Compound & Space group & Method & Remark & Energy of mixing from TiAu3 and HfAu3 in the Pm-3m structure [meV/atom] \\
\hline
trigonal HfTi2Au9 & P-3m1 & optB88-vdW & doubtful: it includes the strain energy of another functional's geometry & -4.111 \\